Calculated properties

When Mg5CdS6 (space group C2/m) is calculated with DFT (r2SCAN), the lattice contribution to the thermal conductivity at room temperature, maximized over direction (Boltzmann equation, r2SCAN functional) is 4.78 W/(m K).
When MgGa2Se2S2 (space group R-3m) is calculated with hybrid DFT (HSE06), the calculated minimum vertical gap between the valence and conduction bands is 2.38 eV.
When pyrochlore terbium stannate is calculated with r2SCANh, the electronic dielectric constant is 3.87, the lowest zone-centre optical mode frequency is 62 cm^-1 and the maximum zone-center phonon frequency with LO-TO splitting is 760 cm^-1.
When WMo2O6 (space group P21/c) (temperature: 300) is calculated with DFT (r2SCAN) (remark: without scattering by electrons; metallic, and in good metals electrons carry most of the heat; the lattice part leaves out scattering by electrons, so may be too high), the lattice contribution to the thermal conductivity at room temperature, maximized over direction (Boltzmann equation, r2SCAN functional) is 30.81 W/(m K), the mean κ_lat at room temperature with no phonon–isotope scattering (r2SCAN phonon BTE) is 27.07 W/(m K), the κ_lat along the a axis at room temperature from the phonon Boltzmann equation in r2SCAN is 24.54 W/(m K), the b-axis lattice thermal conductivity at room temperature from the Boltzmann transport equation with r2SCAN is 27.72 W/(m K) and the κph ∥ c (300 K, BTE, r2SCAN) is 30.66 W/(m K).
When ScTi4N5 (space group C2/m) (spin-orbit: if heavy) is calculated with r2SCAN with the coupling to phonons, the γ (r2SCAN, with SOC correction if any) is 13.38 mJ/(mol K²).
We ran G0W0@PBEsol on silver antimony telluride (AgSbTe2) (space group R-3m) (start: PBEsol) and found that its excited-electron lifetime at 2 eV from one-shot GW on top of PBEsol is 8.0 fs, its electron IMFP at 2 eV from PBEsol-based G0W0 is 6.9 nm, its hole lifetime at 2 eV (G0W0 on PBEsol) is 9.1 fs, its inelastic mean free path λh for holes at 2 eV from one-shot GW with a PBEsol starting point is 6.7 nm and its electron IMFP at 5 eV from PBEsol-based G0W0 is 1.8 nm.
We ran hybrid DFT (HSE06) on Zn3BeS4 (space group I-42m) (temperature: 300) and found that its highest principal lattice thermal conductivity at room temperature from the Peierls–Boltzmann equation with the HSE06 hybrid functional is 19.72 W/(m K), its directionally averaged lattice thermal conductivity κL of the isotopically pure crystal at room temperature from the HSE06 phonon BTE is 19.89 W/(m K), its fraction of the scattering of heat-carrying phonons arising from four-phonon (4ph) processes in an HSE06 Boltzmann transport calculation at room temperature is 8.8 %, its MFP below which phonons contribute 50% of κ_lat at room temperature (HSE06, BTE) is 230.3 nm, its a-axis lattice thermal conductivity at room temperature (BTE, HSE06) is 18.18 W/(m K) and its κL along b at room temperature (BTE, HSE06) is 18.18 W/(m K).
When Mg4Nb2O9 (space group P-3c1) is calculated with Meep, on r2SCAN with the gap of HSE06, the efficiency of one zone of a flat lens at a wavelength of 633 nm is 25 %.
We ran DFT (r2SCAN) on CsPO2N2H4 (space group P43212) and found that its maximum zone-center phonon frequency without the nonanalytic correction is 3473 cm^-1, its Raman scattering efficiency of the strongest peak in the 700–1400 cm⁻¹ range is 28.6 10⁻⁹ per cm and steradian, its area of the most intense Raman band in the 700–1400 cm⁻¹ range as a percentage of the full-spectrum area is 9 % and its total Raman scattering efficiency in the 700–1400 cm⁻¹ range (excluding LO modes) is 82.3 10⁻⁹ per cm and steradian.
When the (001) surface of TiV3 (space group P4/nmm) is calculated with DFT (r2SCAN), the work function Φ is 3.35 eV.
We ran DFT (r2SCAN) on K2MnCr2S6 (space group C2/m) (remark: without scattering by spins) and found that its κ_lat along the a axis at room temperature from the phonon Boltzmann equation in r2SCAN is 6.26 W/(m K), its b-axis lattice thermal conductivity at room temperature from the Boltzmann transport equation with r2SCAN is 5.49 W/(m K), its κph ∥ c (300 K, BTE, r2SCAN) is 2.05 W/(m K), its mean κ_lat at room temperature with no phonon–isotope scattering (r2SCAN phonon BTE) is 4.53 W/(m K) and its lattice contribution to the thermal conductivity at room temperature, maximized over direction (Boltzmann equation, r2SCAN functional) is 6.26 W/(m K).
When Mg2SbN (space group P63/mmc) is calculated with r2SCAN+rVV10, the ΔHf is -0.70 eV per atom.